In experiments on Si3N4 (amorphous), the electron mass is 0.5 m_e (film, approximate value). β-Si3N4 (P63/m) (+0.75% uniaxial strain along [0001]) was studied in GGA-PBEsol, where its electron effective mass equals 0.49 m_e.